According to PBEsol (partly with r2SCAN force constants) + T-matrix and Boltzmann transport, interstitial B in 4H-SiC (P63mc) (4H polytype, charge +3, no free-carrier scattering, 1e20 defects/cm³, averaged over directions) (remark: the same calculation in r2SCAN missed its lab check on dopants that give free carriers; the defect's scattering is probably a little low; from a small supercell, whose images affect the defect strongly) has a lattice thermal conductivity at 300 K (with only the defect's force-constant change, as if it had no mass) of 318 W/(m K).
At the RPBE//rev-vdW-DF2 level, the reaction Ru(C6H6)(chd)* → Ru(chd)* + C6H6* on Ru(0001) precovered with 7.5 NH per nm² (1.59 nm² cell, chd: 1,3-cyclohexadiene) (remark: the path may rise further; only an estimate, as no saddle converged) shows an energy of the transition state relative to the gas-phase reactant of 2.35 eV.
At the HSE06 (relaxed in HSE06) level, a substitutional fluorine impurity (F_O) in amorphous In-Ga-Zn-O of composition In:Ga:Zn = 1:4:1 (at the oxygen site whose three bonds to gallium measured 1.81, 1.93 and 1.94 Å before defect formation) (remark: a learned potential made the glass; not checked against measurements; one site in one model; the ion has left its site, so it's more like an interstitial near a neutral vacancy) shows a transition level below conduction band (+1/-1) of -0.46 eV.
At the r2SCAN+rVV10 level, Ta(NMe2)5 adsorbed on hydroxylated monoclinic HfO2(-111), with 2.3 terminal OH, 2.3 bridging OH and 2.3 H2O per nm² (coverage 0.76 × 10¹⁴ cm⁻², molecular state) shows a deformation energy of the surface of 0.33 eV, a deformation energy of the adsorbate of 0.30 eV, an interaction energy of the deformed adsorbate and surface of -1.57 eV and a nonlocal dispersion term of the adsorption energy of -0.77 eV.
According to B2GP-PLYP-D3(BJ)//ωB97X-D3(BJ), the gas-phase ion-pair formation e⁻ + AlH2(SMe) → AlH(SMe)⁺ + H⁻ + e⁻ (remark: not checked against measurements) has a thermochemical threshold energy at 0 K of 9.83 eV.
According to HSE06 ΔSCF on r2SCAN+rVV10 geometries, a C atom (bonded to 3 H and B; one of 3 alike) of intact adsorbed BMe3 on β-Si₃N₄(0001) termination carrying 6.0 NH₂ + 6.0 NH per nm² (areal coverage of 0.67 per square nanometer) (remark: its lab check passed, but had no case like this) has a core-level C 1s binding energy (from the vacuum level of the adsorbate-free surface, calibrated to one measured line) of 287.04 eV.
According to r2SCAN, an O atom (bonded to 4 In; 2.97 Å from the defect) at an O vacancy (charge 0; the missing O was bonded to 3 In and 1 Zn; nearest metals Zn at 1.9 Å, In at 2.0 Å, In at 2.1 Å, In at 2.3 Å and In at 3.7 Å) in amorphous In-Ga-Zn oxide (In:Ga:Zn = 4:1:1) (remark: such values missed their lab check; a learned potential made the glass; it may ionize in a larger cell) has a quadrupole coupling C_Q of ¹⁷O of 1.98 MHz and a field-gradient asymmetry η of 0.54.
According to harmonic transition-state theory on optB88-vdW//rev-vdW-DF2, the reaction chain-C6* → CCCCC* + C* on Ru/Si-terminated CsCl-type RuSi(110) (chain-C6: a chain of bare carbon atoms) (remark: the same calculation in rev-vdW-DF2 missed its lab check on barriers; the surface itself rearranges; a much lower path may exist) has a log10 of the forward rate constant in s⁻¹ (200 °C) of -7.4, a log10 of the forward rate constant in s⁻¹ (300 °C) of -3.8, a log10 of the forward rate constant in s⁻¹ (400 °C) of -1.3 and a log10 of the backward rate constant in s⁻¹ (300 °C, per site at unit coverages) of 2.1.
At the r2SCAN with semicore states level, an In atom (bonded to 6 O at 2.05 to 2.42 Å) in a-InGaZnO₄ model prepared by cooling at 3 K/ps (quenched structure 3, no defects) (remark: such values missed their lab check, which had only other elements; a learned potential made the glass) shows a quadrupole coupling C_Q of ¹¹⁵In of 289 MHz.
At the HSE06 ΔSCF on r2SCAN+rVV10 geometries level, a C atom (bonded to H and 2 N; one of 2 alike) of intact adsorbed 1,2,4-triazole on a-Al₂O₃ functionalized with OH at 7.2 groups/nm² (areal coverage of 0.90 per square nanometer) (remark: one small patch, and a learned potential made the glass; the surface is metastable, as it has a lower form; less sure, as electrons probably drifted into a level that the hole pulls down) shows a core-level C 1s binding energy (from the vacuum level of the adsorbate-free surface, calibrated to one measured line) of 292.26 eV.
According to r2SCAN on r2SCAN+rVV10 geometries, the reaction Si-Si + HCl → Si-Cl + H-Si of one molecule with one Si-Si bond in hydrogenated a-SiC containing 42 atom % H (Si₄₀C₄₄H₆₀ supercell) (single site chosen for a low-energy TS: bond length 2.28 Å, Si under attack bound to 2 C and 2 Si, departing Si bound to 3 C and 1 Si with angles of 103°, 112° and 117° to that bond) (remark: not checked against measurements; the glass is a bond-switching model) has an energy of the molecule beside the bond before it reacts (relative to the free gas and the empty glass) of 0.46 eV.
According to PBEsol + Boltzmann transport, CsCl-type ScAl(110) with one adsorbed Cl atom per cell (128 Å² surface cell) (remark: the same calculation in r2SCAN missed its lab check on pure metals; the bare face reconstructs in this cell) has a diffuseness 1 - p of electron scattering (share of drift momentum lost, 0 if specular) of 0.141, an added resistivity times thickness per surface of a thick film (averaged over current directions) of 5.36 μΩ cm nm, an added resistivity times thickness per surface of a thick film (current along [001]) of 3.61 μΩ cm nm, an added resistivity times thickness per surface of a thick film (current along [1-10]) of 7.01 μΩ cm nm, a diffuse-scattering cross-section per defect of 12.3 Å² and a rise in resistivity times thickness over the clean surface's, scaled to one defect per nm² of 4.68 μΩ cm nm.
According to r2SCAN+rVV10, the reaction SiH2* → SiH* + H* (decomposition of an adsorbed fragment; the group's H moves to a surface Si atom that is bonded to its site) bridging neighbouring atoms of two dimers in one row (Si and Si) on otherwise clean Si(001)-2×1, with one Ge atom in the nearest like top site that isn't bonded to the site (2.36 nm² cell) (remark: the reference surface relaxed to a lower form) has a H-Si distance at the transition state (a bond that the reaction forms) of 1.73 Å, a Si-H distance at the transition state (a bond that the reaction breaks) of 1.80 Å and a lower bound on the transition state's imaginary frequency of 539 cm-1.
At the CCSD(T)//PBE0-D3(BJ) level, the gas-phase reaction Pt(tfac)2 → Pt(tfac) + tfac (tfac: trifluoroacetylacetonato) (remark: not checked against measurements) shows a bond dissociation enthalpy at 298 K of 474.9 kJ/mol.
At the ωB97M-V//ωB97X-D3(BJ) level, the gas-phase DI process e⁻ + SiH₃(NC₄H₈) → 2e⁻ + SiH₃⁺ + NC₄H₈ (ligand: pyrrolidino) (remark: not checked against measurements) shows a thermochemical threshold energy at 0 K of 11.77 eV.
According to PBEsol at r2SCAN's lattice, a hydrogen interstitial next to a native oxygen interstitial in monoclinic zirconium(IV) oxide (charge -1, C1 symmetry, local vibrational mode: the 2nd highest of 3, a bend or wag of H across its bond to O) has a harmonic wavenumber of 961 cm-1.